compound	space group	system	functional	remark	result
ZnCd$_{3}$Se$_{4}$	I-42m, No. 121	-	r²SCAN	-	incompressibility 55 GPa
Fe$_{3}$Ti$_{3}$As$_{2}$P	P-6, No. 174	-	MACE-MPA-0 (machine-learned potential)	-	transverse acoustic velocity v$_{T}$ in polycrystalline form 3.324 km s⁻¹; Debye temperature (elastic) 470.2 K
aluminum	I4/mmm, No. 139	Be$_\text{Al}$ center, 1 out of 36	AM05	doubtful: it includes the strain energy of another functional's geometry	substitution energy 0.7 eV
Nb$_{10}$Ti	C2/m, No. 12	Mo$_\text{Nb}$ center (site 1 of 5), 1 out of 30	r2SCAN+rVV10	-	near-Fermi-level density of states (DOS, window half-width ≈ 0.4 eV) 1.350 states/eV per atom
In$_{4}$Cs$_{8}$SeCl$_{19}$	I4/mmm, No. 139	-	PBEsol	-	calculated largest eigenvalue gap in the neighborhood of the Fermi level 2.128 eV; calculated electronic gap between occupied and empty levels 0.000 eV
RbSe$_{3}$	P-1, No. 2	-	PET-OMat-S (machine-learned potential)	-	Debye temperature (elastic) 103.4 K
PbFrCO$_{3}$F	P-6m2, No. 187	-	r²SCAN	-	m$_{e}$* 0.54 mₑ
AgZnMgF$_{5}$	Cmc2$_{1}$, No. 36	-	PBEsol	-	transverse acoustic velocity v$_{T}$ in polycrystalline form 2.163 km s⁻¹; Debye temperature (elastic) 310.7 K
Y4Ni3Bi8	P-4m2	neutral Bi-on-Ni antisite (site 3 of 3), 30-atom cell, from the pure elements	PET-OMat-S (machine-learned potential)	-	ΔE$_{f}$ 2.2 eV
Ni$_{3}$GeSi$_{2}$	-	(001) slab, ~8 Å slab cut parallel to {101} of the tetragonal parent structure, with Co occupying the outermost Ni sites	HSE12s	-	calculated band gap 0.0 eV
Ta$_{2}$TiSb	P4$_{2}$/mmc, No. 131	-	LAK	-	near-Fermi-level density of states (DOS, window half-width ≈ 0.4 eV) 0.915 states/eV per atom
In$_{2}$Pt$_{4}$YCa	P-6m2, No. 187	(11-20) surface, 11.3 Å thick	HSE06	doubtful	near-Fermi-level density of states (DOS, window half-width ≈ 0.2 eV) 0.318 states/eV per atom
Ti2ZnN	P63/mmc	Ir substituting for Zn, 1 in 8	r2SCAN+SOC	-	near-Fermi-level density of states (DOS, window half-width ≈ 0.4 eV) 0.527 states/eV per atom
NbTaLa$_{2}$O$_{8}$	P2, No. 3	P$_\text{O}$ center (site 1 of 4), P doping level: 6.25%	DD-r2SCANH	doubtful	calculated largest eigenvalue gap in the neighborhood of the Fermi level 2.026 eV
Cs2LiFeCl6	Fm-3m	(110) surface, 7.1 Å film	PBEsol	not the ground state	electron affinity χ 5.5 eV
Al$_{4}$Au$_{3}$Ca$_{2}$Si$_{2}$	Cmmm, No. 65	(110) surface, 4.1 Å thick	MS0	doubtful: it includes the strain energy of another functional's geometry	surface formation energy 1.2 J m⁻²
PtGaAl4	I41/amd	(110) surface, 10.5 Å film	r2SCAN+SOC	-	surface formation energy 1.4 J m⁻²
CsNbCl6	R-3m	W substituting for Nb, 1 in 4	vdW-DF	-	total spin magnetic moment of the cell 1 Bohr magnetons; largest atomic spin magnetic moment 0.749 Bohr magnetons
lutetium(III) telluride	Fddd, No. 70	(100) surface, 8.4 Å thick	PBEsol	-	ionization potential (IP) 4.9 eV
MgBaO$_{2}$	Pnma, No. 62	(010) surface, 5.2 Å thick	HISS	-	calculated smallest valence-to-conduction band gap at the same k-point 3.749 eV
Hf2PtS4Se2	P3m1	-	BEEF-vdW	-	ΔH$_{f}$ -1.2 eV/atom
AlAgAu$_{2}$	P4/mmm, No. 123	-	PET-OMat-S (machine-learned potential)	-	single-crystal elastic constant C44 42.23 GPa; Poisson's ratio (Voigt–Reuss–Hill average) 0.406
La$_{8}$SiBi$_{5}$	I-4, No. 82	V$_\text{Bi}$ (q = 0) center (site 1 of 2), 28-site supercell	PBEsol	-	near-Fermi-level density of states (DOS, window half-width ≈ 0.4 eV) 0.990 states/eV per atom
Ga2Ti2O7	P21/c	(010) surface, 9.8 Å film	GAM	-	ionization potential (IP) 7.2 eV